compound	symmetry	method	result
NaCe₂Ag₃S₆	C2/m	DFT (r2SCAN)	per-atom electron population of the occupied Ag(4d) states 9.8; silver 4d band centre (filled states only, valence band top at zero) -3.07 eV; per-atom electron population of the occupied Ce(5d) states 2.1; per-atom electron population of the occupied Ce(4f) states 1.1; cerium 4f band centre (filled states only, valence band top at zero) -1.03 eV; per-atom electron population of the occupied S(3p) states 4.7
C₆H₉NO₆	Cc	r2SCAN+rVV10	per-atom electron population of the occupied C(2p) states 2.4; carbon 2p band centre (filled states only, valence band top at zero) -5.20 eV; per-atom electron population of the occupied H(1s) states 0.6; hydrogen 1s band centre (filled states only, valence band top at zero) -5.64 eV; per-atom electron population of the occupied O(2p) states 4.7; oxygen 2p band centre (filled states only, valence band top at zero) -2.90 eV
SrNiCuSi	P6̄m2	DFT (r2SCAN)	per-atom electron population of the occupied Ni(3d) states 9.0; Ni 3d-band center vs. EF (occupied states) -1.91 eV; per-atom electron population of the occupied Cu(3d) states 9.7; Cu 3d-band center vs. EF (occupied states) -3.63 eV; per-atom electron population of the occupied Si(3p) states 3.7; Si 3p-band center vs. EF (occupied states) -3.34 eV
CaV₂O₅	Cmcm	r2SCAN+U	per-atom electron population of the occupied V(3d) states 3.0; vanadium 3d band centre (filled states only, valence band top at zero) -3.60 eV; per-atom electron population of the occupied O(2p) states 4.9; oxygen 2p band centre (filled states only, valence band top at zero) -4.00 eV
Pt2RhSb	P4/mmm	DFT (r2SCAN)	per-atom electron population of the occupied Sb(5p) states 3.0; Sb 5p-band center vs. EF (occupied states) -6.00 eV
Ba₃NiRu₂O₉	P3̄m1	r2SCAN+U	per-atom electron population of the occupied O(2p) states 5.1; oxygen 2p band centre (filled states only, valence band top at zero) -2.80 eV
EuSnSi₃O₉	P6̄c2	DFT (r2SCAN)	per-atom electron population of the occupied Sn(5p) states 0.9; tin 5p band centre (filled states only, valence band top at zero) -8.52 eV; per-atom electron population of the occupied Si(3p) states 0.9; silicon 3p band centre (filled states only, valence band top at zero) -8.54 eV; per-atom electron population of the occupied O(2p) states 5.0; oxygen 2p band centre (filled states only, valence band top at zero) -6.74 eV
LaMn₅Si₃	Cmcm	DFT (r2SCAN)	per-atom electron population of the occupied La(5d) states 2.2; La 5d-band center vs. EF (occupied states) -2.76 eV; per-atom electron population of the occupied La(4f) states 0.2; La 4f-band center vs. EF (occupied states) -1.64 eV; per-atom electron population of the occupied Mn(3d) states 5.7; Mn 3d-band center vs. EF (occupied states) -2.93 eV
CuGeO3	P-1	r2SCAN+U	per-atom electron population of the occupied O(2p) states 5.1; oxygen 2p band centre (filled states only, valence band top at zero) -3.10 eV
V₄W₂Al₃	P1̄	DFT (r2SCAN)	per-atom electron population of the occupied V(3d) states 4.0; V 3d-band center vs. EF (occupied states) -1.40 eV; per-atom electron population of the occupied W(5d) states 5.0; W 5d-band center vs. EF (occupied states) -2.62 eV; per-atom electron population of the occupied Al(3p) states 2.4; Al 3p-band center vs. EF (occupied states) -3.40 eV
UNi2Ru	P4/mmm	DFT (r2SCAN)	per-atom electron population of the occupied Ru(4d) states 7.2; Ru 4d-band center vs. EF (occupied states) -3.20 eV
La₃Pd₆Ag₂	Im3̄m	DFT (r2SCAN)	per-atom electron population of the occupied Ag(4d) states 9.8; Ag 4d-band center vs. EF (occupied states) -4.85 eV
GdHCl₂	P6₃/mmc	r2SCAN+rVV10	per-atom electron population of the occupied Gd(5d) states 1.8; per-atom electron population of the occupied Gd(4f) states 7.1; gadolinium 4f band centre (filled states only, valence band top at zero) -3.29 eV; per-atom electron population of the occupied H(1s) states 1.1; hydrogen 1s band centre (filled states only, valence band top at zero) -1.72 eV; per-atom electron population of the occupied Cl(3p) states 5.4
Y6Ni2Au	Immm	DFT (r2SCAN)	per-atom electron population of the occupied Y(4d) states 2.1; Y 4d-band center vs. EF (occupied states) -1.48 eV; per-atom electron population of the occupied Ni(3d) states 8.9; Ni 3d-band center vs. EF (occupied states) -2.04 eV; per-atom electron population of the occupied Au(5d) states 9.5; Au 5d-band center vs. EF (occupied states) -4.87 eV
Sc2Pt4AlSn	Amm2	DFT (r2SCAN)	per-atom electron population of the occupied Sc(3d) states 1.8; Sc 3d-band center vs. EF (occupied states) -2.68 eV; per-atom electron population of the occupied Pt(5d) states 9.0; Pt 5d-band center vs. EF (occupied states) -3.61 eV; per-atom electron population of the occupied Al(3p) states 2.2; Al 3p-band center vs. EF (occupied states) -3.83 eV
Cs₅Ce₂F₁₂	C2/m	r2SCAN+U	per-atom electron population of the occupied Cs(5p) states 5.9; Cs 5p-band center vs. EF (occupied states) -8.13 eV; per-atom electron population of the occupied Ce(5d) states 1.1; Ce 5d-band center vs. EF (occupied states) -4.99 eV; per-atom electron population of the occupied Ce(4f) states 0.9; Ce 4f-band center vs. EF (occupied states) -1.63 eV
PmSmO₂Cl₂	P4mm	DFT (r2SCAN)	per-atom electron population of the occupied Pm(5d) states 1.3; promethium 5d band centre (filled states only, valence band top at zero) -2.06 eV; per-atom electron population of the occupied Sm(5d) states 1.2; samarium 5d band centre (filled states only, valence band top at zero) -2.06 eV; per-atom electron population of the occupied O(2p) states 4.8; oxygen 2p band centre (filled states only, valence band top at zero) -1.24 eV
Ba2SrGa2As4	C2/m	r2SCAN+rVV10	per-atom electron population of the occupied Ba(5p) states 6.0; barium 5p band centre (filled states only, valence band top at zero) -13.75 eV; per-atom electron population of the occupied Ga(4s) states 1.1; gallium 4s band centre (filled states only, valence band top at zero) -7.07 eV; per-atom electron population of the occupied Ga(4p) states 1.9; per-atom electron population of the occupied As(4s) states 1.7
Y₃Rh₂AgIn₃	P6̄2m	DFT (r2SCAN)	per-atom electron population of the occupied Y(4d) states 2.0; Y 4d-band center vs. EF (occupied states) -2.19 eV; per-atom electron population of the occupied Rh(4d) states 8.5; Rh 4d-band center vs. EF (occupied states) -2.13 eV; per-atom electron population of the occupied Ag(4d) states 9.7; Ag 4d-band center vs. EF (occupied states) -5.62 eV
La₂NiIn₈	P4/mmm	DFT (r2SCAN)	per-atom electron population of the occupied La(5d) states 2.5; La 5d-band center vs. EF (occupied states) -2.28 eV; per-atom electron population of the occupied La(4f) states 0.1; La 4f-band center vs. EF (occupied states) -1.20 eV; per-atom electron population of the occupied Ni(3d) states 8.9; Ni 3d-band center vs. EF (occupied states) -1.86 eV
Sr₂PdAu₃As₄	P4̄m2	DFT (r2SCAN)	per-atom electron population of the occupied As(4p) states 3.9; As 4p-band center vs. EF (occupied states) -3.71 eV
YFe₆Ge₆	Cmcm	DFT (r2SCAN)	per-atom electron population of the occupied Y(4d) states 2.5; Y 4d-band center vs. EF (occupied states) -3.45 eV; per-atom electron population of the occupied Fe(3d) states 6.8; Fe 3d-band center vs. EF (occupied states) -2.93 eV; per-atom electron population of the occupied Ge(4s) states 1.4; Ge 4s-band center vs. EF (occupied states) -9.35 eV
SrZnSb₂	P4/nmm	r2SCAN+rVV10	per-atom electron population of the occupied Zn(3d) states 10; Zn 3d-band center vs. EF (occupied states) -7.93 eV; per-atom electron population of the occupied Sb(5s) states 1.8; Sb 5s-band center vs. EF (occupied states) -9.32 eV; per-atom electron population of the occupied Sb(5p) states 4.2; Sb 5p-band center vs. EF (occupied states) -2.64 eV
AgCuV₂O₆	C2/c	DFT (r2SCAN)	per-atom electron population of the occupied O(2p) states 4.8; oxygen 2p band centre (filled states only, valence band top at zero) -4.64 eV